compound, symmetry, case, functional, remark, result
infinite-layer SrCuO2, P4/mmm, "La substituting for Sr, 1 in 8", HSE, -, DOS within ~0.4 eV of EF 0.130 states/eV per atom
Pd5AuIn2, "I4/mmm, #139", -, GGA-PBEsol, -, average volume per atom 16.0 Å³/atom
ordered InTe0.375Se0.5S0.125, "P3m1, #156", "v_In^{×} (site 3 of 8), cell size N_atoms = 48", r2SCAN+D3(BJ), -, mean radial displacement of the defect's first coordination shell (positive outward) 0.122 Å; maximum atomic displacement in the host lattice 1.003 Å
Cd8S7Se, Pmm2, "neutral Cd vacancy (site 1 of 6), 32-atom cell, from the pure elements", r²SCAN, -, E_f 4.41 eV
Ca4Au5In, "P4/mmm, #123", "(110) facet, slab thickness = 5.0 Å", r2SCAN+SOC, -, workfunction 2.98 eV
HfTaAg, "P4/nmm, #129", "Mo_Ta, 1 in every 8 substituted", AM05, doubtful: it includes the strain energy of another functional's geometry, substitutional energy -0.20 eV
Ta4VSi, "Amm2, #38", -, r²SCAN, -, average volume per atom 16.5 Å³/atom
SrBi2O4, "C2/m, #12", -, r2SCAN+D3(BJ), -, average bond length from Sr to its 7 closest atoms 2.612 Å